Computed values

Crystal, Space group, System, Method, Remark, Result
TiPd2Au4, No. 12, "substitutional molybdenum impurity at the titanium site, on 1 of 4 sublattice sites", DFT (PBEsol), -, D(E) averaged from about 0.4 eV below to about 0.4 eV above EF 0.486 states/eV per atom
Fe5PtPd4, No. 123, "substitutional lithium impurity at the palladium site (site 1 of 2), dopant: Li, 25%", DFT (PBEsol), -, D(E) averaged from about 0.4 eV below to about 0.4 eV above EF 0.787 states/eV per atom; spin polarization near the Fermi level -54.26 %; cell spin magnetic moment 15.22 Bohr magnetons; largest atomic spin magnetic moment 2.937 Bohr magnetons
RhIn2, No. 140, "neutral boron interstitial, simulation box of 24 atoms", DFT (r2SCAN), -, D(E) averaged from about 0.4 eV below to about 0.4 eV above EF 0.440 states/eV per atom
FeCoAl, No. 156, "neutral iron on the cobalt site (14-fold site), simulation box of 36 atoms", hybrid DFT (HSE06), -, D(E) averaged from about 0.4 eV below to about 0.4 eV above EF 0.298 states/eV per atom; spin polarization near the Fermi level -16.08 %; cell spin magnetic moment 48.31 Bohr magnetons; largest atomic spin magnetic moment 3.139 Bohr magnetons
ordered TaW0.5Mo0.5Se4, No. 156, "substitutional iodine impurity at the selenium site (site 1 of 8), on 1 of 24 sublattice sites", r2SCAN+D3(BJ), -, D(E) averaged from about 0.4 eV below to about 0.4 eV above EF 0.324 states/eV per atom
BaSrAgCuO4, No. 47, -, WC, -, D(E) averaged from about 0.4 eV below to about 0.4 eV above EF 0.225 states/eV per atom
ZnV2O4, No. 156, "neutral native oxygen interstitial, simulation box of 42 atoms", r2SCAN+rVV10, -, D(E) averaged from about 0.4 eV below to about 0.4 eV above EF 0.299 states/eV per atom; spin polarization near the Fermi level 78.46 %; cell spin magnetic moment 20.69 Bohr magnetons; largest atomic spin magnetic moment 1.899 Bohr magnetons
NbMo2SSe5, -, "neutral sulfur on the selenium site (site 2 of 5) in a sheet, simulation box of 27 atoms", rMS-RPBEl, -, D(E) averaged from about 0.4 eV below to about 0.4 eV above EF 0.353 states/eV per atom
Ta3Nb2Fe, No. 65, -, hybrid DFT (HSE06), -, D(E) averaged from about 0.4 eV below to about 0.4 eV above EF 0.927 states/eV per atom; spin polarization near the Fermi level 1.63 %; largest atomic spin magnetic moment 2.844 Bohr magnetons
Ba2Nb5O9, P4/mmm, "Hf substituting for Nb (4-fold site), 20% Hf", r2SCAN+SOC, -, D(E) averaged from about 0.4 eV below to about 0.4 eV above EF 0.236 states/eV per atom
Ir2Co, No. 12, "substitutional manganese impurity at the cobalt site, dopant: Mn, 25%", r2SCAN-L, -, D(E) averaged from about 0.4 eV below to about 0.4 eV above EF 1.128 states/eV per atom; spin polarization near the Fermi level 5.77 %; cell spin magnetic moment 7.6 Bohr magnetons; largest atomic spin magnetic moment 2.749 Bohr magnetons
Mg14MnGa, No. 187, "neutral manganese on the magnesium site (next to 2 Ga and 10 Mg), simulation box of 48 atoms", DFT (r2SCAN), -, D(E) averaged from about 0.4 eV below to about 0.4 eV above EF 0.400 states/eV per atom; spin polarization near the Fermi level -21.73 %; cell spin magnetic moment 16.25 Bohr magnetons; largest atomic spin magnetic moment 4.391 Bohr magnetons
V3W, No. 225, "neutral hydrogen interstitial, simulation box of 32 atoms", r2SCAN+SOC, -, D(E) averaged from about 0.4 eV below to about 0.4 eV above EF 1.235 states/eV per atom
SrIrIn6, No. 51, "neutral vacant strontium site, simulation box of 32 atoms", DFT (PBEsol), -, D(E) averaged from about 0.4 eV below to about 0.4 eV above EF 0.333 states/eV per atom
Mo3Se3I, No. 148, "neutral selenium on the iodine site, simulation box of 28 atoms", hybrid DFT (HSE06), -, D(E) averaged from about 0.4 eV below to about 0.4 eV above EF 0.403 states/eV per atom
Pb2CdSnTe4, No. 123, -, DFT (LDA), doubtful, D(E) averaged from about 0.4 eV below to about 0.4 eV above EF 0.220 states/eV per atom